Simulation summary

| Compound | Symmetry | Method | Result |
|---|---|---|---|
| Li4Fe3NiO8 | R-3m, No. 166 | WC | largest spin moment on one atom 1.295 μB |
| ordered Hf0.5Zr0.5SiO4 | Pmmm, No. 47 | MACE-MPA-0 (machine-learned potential) | volume 10.7 Å³ per atom |